1. bare Mo(110) against amorphous Si₃N₄ having 4.3 NH₂ and 4.3 NH sites per nm², initial uptake of bis(ethylbenzene)molybdenum after the inhibitor acetylacetone (enol) (100 Pa; a full layer wherever it stays), precursor partial pressure 10 Pa: transition-state theory on rev-vdW-DF2//r2SCAN+rVV10 (no better than guessing on published processes) (remark: this method missed its lab check on sticking probabilities; first steps on ideal surfaces, not a film's selectivity; one patch of a glass that a learned potential made; the slab has a lower form; this approach missed its lab check on selectivity; uptake on Mo(110) is rough; uptake on Si3N4 is rough) log10 of the Mo(110)/Si₃N₄ uptake rate ratio at 150 °C -3.2, log10 of the Mo(110)/Si₃N₄ uptake rate ratio at 250 °C -1.7, log10 of the Mo(110)/Si₃N₄ uptake rate ratio at 350 °C -0.8